Computed values

r²SCAN fit to orders gives triclinic Fe3 Ga1 O6 (P-1, #2) (transition: Néel) a MFA antiferromagnetic transition temperature T_N by energy-mapping analysis of 1088 K, a paramagnetic Curie temperature θ$_{p}$ by total-energy mapping of magnetic orders of -1244 K, a spin-wave bandwidth (total-energy mapping method) of 167 meV and a magnon velocity from energy mapping of 22.1 km/s. r²SCAN gives the (110) facet of orthorhombic C1 Cr1 Fe1 Mn1 (Pna2$_{1}$, #33) an E$_{vac}$ − E$_{F}$ of 4.3 eV. r²SCAN+rVV10 gives MoMn7As6 (Cm) a formation energy of -0.4 eV atom⁻¹. r²SCAN+rVV10 predicts that triclinic Ag2 Bi1 Ge1 O5 (P-1, #2) has a theoretical min. direct gap of 0.60 eV. r²SCAN+rVV10 gives monoclinic As5 Rh3 W1 (P2$_{1}$/m, #11) a net magnetic moment μ of 0.0 μB per atom. r²SCAN predicts that Ba2MoSnAs4 (P42/mcm) has a density of 5.66 g/cm³, a decomposition energy ΔE$_{d}$ (compound minus competing phases) of 219 meV atom⁻¹, a cohesive energy of 3.67 eV atom⁻¹ and a DOS at E$_{F}$ of 0.33 per eV per atom. r²SCAN gives monoclinic N4 Sr2 Ti1 Zn2 (P2$_{1}$, #4) a net magnetic moment μ of 0.0 μB per atom. r²SCAN+rVV10 predicts that trigonal Be1 Bi2 Sn1 (P3m1, #156) has a density of 7.94 g/cm³, a decomposition energy ΔE$_{d}$ (compound minus competing phases) of 102 meV atom⁻¹ and a DOS at E$_{F}$ of 0.17 per eV per atom.